Calculated properties

F₆Li₂W [P-31m], Oᵢ× defect, 27-atom cell, from the pure elements | r2SCAN+rVV10 (remark: doubtful: it includes the strain energy of another functional's geometry) | formation enthalpy -3.81 eV
Ti2Mo2Ru [I4/mmm], (110) surface, 8.7 Å film | r2SCAN | average nearest-neighbor distance 2.572 Å | slab thickness d between the centres of the outermost atoms 6.501 Å | min. internuclear distance 2.534 Å
BaNiO3 [P63mc], V substituting for Ni, 1 in 6 | PBEsol+SOC | total magnetization of the cell 1 Bohr magnetons | highest spin magnetic moment among all atomic sites 0.553 Bohr magnetons | maximum absolute local orbital moment 0.030 Bohr magnetons
H2I3 [Fdd2], Te substituting for I (site 1 of 2), 1 in 18 | rVV10 | average nearest-neighbor distance at the 2-coordinate dopant site 2.952 Å | relative change in volume per atom -1.788 %
AlPdPt₂Ti₃Zn₂ [Amm2], Va_Pt× defect, 27-atom cell | r2SCAN | mean radial shift ⟨Δr⟩ of the defect's first neighbours (negative if inward) -0.056 Å | largest atomic shift in the host crystal 0.125 Å
MgSiO3 post-perovskite [Cmcm], As substituting for Mg, 1 in 6 | PBEsol | total magnetization of the cell 1 Bohr magnetons | highest spin magnetic moment among all atomic sites 0.273 Bohr magnetons
Cr₃Pd₂, thin (110)-oriented layer, about 8 Å thick, with Ta for the outermost Cr | PBEsol | net spin moment 0.09 μ_B/atom
BaCoLa₂(11-20) [R-3m], 8.1 Å film | vdW-DF2 | DOS near EF (about ±0.2 eV) 1.417 states/eV per atom
AgBPt₂(11-20) [R3m], 9.1 Å film | r2SCAN | DOS near EF (about ±0.2 eV) 0.312 states/eV per atom
Ra2SrPtO6 [Fm-3m], (110) surface, 6.1 Å film | PET-MAD-S 1.6 (machine-learned potential) | surface energy per unit area 1.13 J m-2
LiN₂U(0 0 1) [I4₁/amd], 8.3 Å film | HSE06 | net spin moment 0.25 μ_B/atom
I₆Mn₂Pb [C2/m] | MS0 | net spin moment 1.11 μ_B/atom
I₂RbTl(11-20) [R3m], 7.4 Å film | TASK | IP 5.31 eV
ClCoF [P2₁/m], 2D sheet, 1 layer | mTASK | hole effective mass (harmonic mean over directions) 6.142 m0 | highest spin magnetic moment among all atomic sites 2.801 Bohr magnetons
BiS₄Sr₃ [I4/mmm], Va_S× defect (next to 1 Bi and 5 Sr), 32-atom cell | HSE06 | DOS near EF (about ±0.4 eV) 0.219 states/eV per atom
V2GaC [P63/mmc], Li substituting for V, 1 in 16 | HSE06 | DOS near EF (about ±0.4 eV) 0.380 states/eV per atom
As₄BGa₂In(0 1 0) [Cm], 5.9 Å film | LDA (remark: doubtful: it includes the strain energy of another functional's geometry) | surface energy per unit area 0.74 J m-2
Ru₄ScV₃ [P4/mmm], Mn_V defect (site 2 of 3), 1 in 12 | PBEsol | substitutional energy 0.00 eV
C54 titanium disilicide [Fddd], Pd_Si defect, 1 in 24 | HSE06 | substitutional energy 1.14 eV
LiORb [Pnma] | N12-SX | calculated E_gap 3.96 eV
Cu₂GeTe₄Tl₂(1 1 0) [Fmm2], 4.1 Å film | PBEsol | surface energy per unit area 0.31 J m-2
Be₂MgN₂(10-11) [P-3m1], 9.1 Å film | PBEsol | IP 4.11 eV
CdAl4AsP3S [Pm] | PBEsol | strong-absorption onset (α = 10 μm⁻¹) 3.018 eV | reflectivity at 589 nm 29.24 % | refractive index n (λ = 589 nm) 3.354 | extinction coefficient k at 589 nm 0.019 | refractive index n (λ = 193 nm) 1.449 | extinction coefficient k at 193 nm 2.538
Ge₂LaRh [Cmcm] | r2SCAN | DOS near EF (about ±0.4 eV) 0.489 states/eV per atom
O₄V₂Zn [I4₁/amd], Ta_V defect, 1 in 8 | HSE12 (remark: not the ground state) | DOS near EF (about ±0.4 eV) 0.064 states/eV per atom | spin polarization near EF 99.97 % | total magnetization of the cell 16 Bohr magnetons | highest spin magnetic moment among all atomic sites 2.316 Bohr magnetons
cadmium selenate (CdSeO₄) [Pmn2₁], (1 0 0) face, 6.6 Å film | HSE06@PBE | E_vac − E_CBM 4.99 eV
AgLi₆Ni₂ [C2/m] | HSE06 | calculated E_gap 0.00 eV
Ag₃CoCu₂ [C2/m] | EAM (force field) | bulk modulus B0 122 GPa
BaGeN₄SnSr [I-4] | MACE-MPA-0 (machine-learned potential) | alloy formation enthalpy from the I-4 parent compounds BaSrSn₂N₄ and BaSrGe₂N₄ 8.193 meV per atom
Br₂Cl₄Fr₂Po [I4/mmm], Va_Br× defect, 36-atom cell | B1WC | calculated energy separation between the highest filled and lowest empty states 1.626 eV | total magnetization of the cell 1 Bohr magnetons | highest spin magnetic moment among all atomic sites 0.327 Bohr magnetons
SbSn₃Y₂ [I4₁/amd] | r2SCAN | DOS near EF (about ±0.4 eV) 0.348 states/eV per atom
BaFe₂O₆Sr₂(1 0 1) [I4/mmm], 7.6 Å film | PET-OMat-S (machine-learned potential) (remark: not the ground state) | surface energy per unit area 0.62 J m-2